{"formula": "Ir6Ga5Al intermetallic", "sg": "#71", "xc": "r²SCAN", "minimum Ir–Ga interatomic distance [Å]": 2.60, "minimum Ir–Al interatomic distance [Å]": 2.61}
{"formula": "ScTiCu4ZnGa", "sg": "P4/mmm", "xc": "r²SCAN", "minimum Cu–Ga interatomic distance [Å]": 2.57, "minimum Ti–Cu interatomic distance [Å]": 2.57, "minimum Cu–Zn interatomic distance [Å]": 2.66, "minimum Sc–Cu interatomic distance [Å]": 2.66}
{"formula": "Ag2SbAsSe4", "sg": "#74", "xc": "r²SCAN", "minimum As–Se interatomic distance [Å]": 2.77, "minimum Ag–Se interatomic distance [Å]": 2.79, "minimum Sb–Se interatomic distance [Å]": 2.86}
{"formula": "potassium sodium cerium selenide (K4NaCe3Se8)", "sg": "#166", "xc": "r2SCAN+rVV10", "minimum Ce–Se interatomic distance [Å]": 2.88, "minimum Na–Se interatomic distance [Å]": 3.02, "minimum K–Se interatomic distance [Å]": 3.23}
{"formula": "Heusler Ni2TiGa", "xc": "r²SCAN", "minimum Ni–Ga interatomic distance [Å]": 2.53, "minimum Ni–Ti interatomic distance [Å]": 2.53}
{"formula": "Ba6BiAs2P", "sg": "P21/c", "xc": "r2SCAN+rVV10", "minimum Ba–P interatomic distance [Å]": 3.10, "minimum Ba–As interatomic distance [Å]": 3.22, "minimum Ba–Bi interatomic distance [Å]": 3.37}
{"formula": "Y4Ru3Au intermetallic", "sg": "#123", "xc": "r²SCAN", "minimum Y–Ru interatomic distance [Å]": 2.95, "minimum Y–Au interatomic distance [Å]": 3.01}
{"formula": "sodium arsenide", "sg": "#225", "xc": "r²SCAN", "minimum Na–As interatomic distance [Å]": 3.06, "NN Na–Na separation [Å]": 3.06}
{"formula": "Y3PtAg2In3 intermetallic", "sg": "#189", "xc": "r²SCAN", "minimum Pt–In interatomic distance [Å]": 2.80, "minimum Ag–In interatomic distance [Å]": 2.91, "minimum Y–Pt interatomic distance [Å]": 3.06}
{"formula": "rubidium thorium oxide (Rb5ThO5)", "sg": "#12", "xc": "r²SCAN", "minimum Th–O interatomic distance [Å]": 2.23, "minimum Rb–O interatomic distance [Å]": 2.74}
{"formula": "MgAg3Ga3 intermetallic", "sg": "#148", "xc": "r²SCAN", "minimum Ag–Ga interatomic distance [Å]": 2.56, "minimum Mg–Ag interatomic distance [Å]": 2.74}
{"formula": "Ca3Ag2Sn3 intermetallic", "sg": "#63", "xc": "r²SCAN", "minimum Ag–Sn interatomic distance [Å]": 2.76, "minimum Ca–Ag interatomic distance [Å]": 3.29, "minimum Ca–Sn interatomic distance [Å]": 3.30}